DFT results

Formula & Space group & Method & Remark & Energy of formation [eV per atom] \\
\hline
CuAl2-type In2Cu & I4/mcm & GGA-PBEsol & - & 0.0 \\
RbC2O2 & C2/m & AM05 & doubtful: it includes the strain energy of another functional's geometry & -1.1 \\
Ca$_{8}$AgPd$_{3}$ & P422, No. 89 & SG4 & - & -0.4 \\
Hg$_{6}$S$_{2}$Te$_{3}$Se & P1, No. 1 & SCAN & doubtful: it includes the strain energy of another functional's geometry & -0.2 \\
MgPbCdCuTe4 & P2/m & BLYP & doubtful: it includes the strain energy of another functional's geometry & -0.3 \\
Y$_{2}$GeS & R-3m, No. 166 & HSE06 & - & -1.7 \\
La$_{2}$CuAgGe$_{2}$ & P-6m2, No. 187 & MACE-MPA-0 (machine-learned potential) & - & -0.7 \\
Sc$_{2}$HfN$_{2}$ & Immm, No. 71 & PET-OMat-S (machine-learned potential) & - & -1.6 \\
BeMn3Se4 & R3m & HSE06 & not the ground state & -0.9 \\
BaGd$_{2}$O$_{3}$ & P-3m1, No. 164 & r²SCAN & not the ground state & -2.9 \\
Sn2TiTe6 & C2/m & PET-OMat-S (machine-learned potential) & doubtful: it includes the strain energy of another functional's geometry & -0.3 \\
LiNa$_{2}$BiCl$_{6}$ & R3, No. 146 & SevenNet-0+D3(BJ) (machine-learned potential) & - & -1.7 \\
Cu$_{2}$ZnSnS$_{2}$Te$_{2}$ & Fmm2, No. 42 & MACE-MPA-0 (machine-learned potential) & - & -0.3 \\
Ta$_{2}$Ru$_{6}$AlZn$_{3}$ & I4mm, No. 107 & GGA-PBEsol & - & -0.3 \\
La$_{2}$Pd$_{3}$Ge & R-3m, No. 166 & r²SCAN & - & -0.8 \\
CdMg$_{2}$Zn$_{2}$STe$_{4}$ & Cm, No. 8 & SG4 & - & -0.6 \\
Fr$_{2}$Li$_{3}$I$_{2}$Br$_{3}$ & C2/m, No. 12 & PET-MAD-S 1.6+D3(BJ) (machine-learned potential) & - & -1.9 \\
CsYIn$_{2}$I$_{6}$ & R3, No. 146 & PET-OMat-S (machine-learned potential) & - & -1.2 \\
HCdOF & Pnma, No. 62 & GGA-PBEsol & - & -1.5 \\
ScPdSn & P6$_{3}$mc, No. 186 & GGA-PBEsol & - & -0.9 \\
Zr$_{2}$ZnN & R-3m, No. 166 & mBEEF & - & -1.0 \\
HgZn$_{2}$Te$_{3}$ & Imm2, No. 44 & PET-OMAD-S+D3(BJ) (machine-learned potential) & - & -0.2 \\
Hf2WN3 & Immm & r²SCAN & - & -1.2 \\
CsKPF$_{6}$ & P3m1, No. 156 & HSE06 & - & -2.5 \\
Na$_{2}$Mg$_{2}$AsBi & P4mm, No. 99 & LDA & - & -0.5 \\
Al$_{2}$AgCu$_{5}$ & P4/mmm, No. 123 & r²SCAN+SOC & - & -0.1 \\
Nb$_{2}$Mo$_{3}$Si & Cmmm, No. 65 & vdW-DF3-opt1 & - & -0.2 \\
NbAlCo$_{4}$ & F-43m, No. 216 & RPA@PBEsol & doubtful: it includes the strain energy of another functional's geometry & -0.1 \\
Ba2BiInS5 & Cmc21 & GGA-PBEsol & - & -1.3 \\
Ti$_{4}$GaO$_{2}$S & P-6m2, No. 187 & r²SCAN & - & -1.8 \\
Li$_{2}$In & I4/mmm, No. 139 & r²SCAN & - & -0.3 \\
Cu$_{2}$NiAl$_{3}$ & P4/mmm, No. 123 & r²SCAN & - & -0.4 \\